DFT results

Crystal & Space group & Functional & Remark & Enthalpy of mixing ΔH_mix from the P21/m end members GeSi2N4 and SnSi2N4 [meV/atom] \\
\hline
SnGeSi4N8 & #6 & WC & doubtful: it includes the strain energy of another functional's geometry & 20.11 \\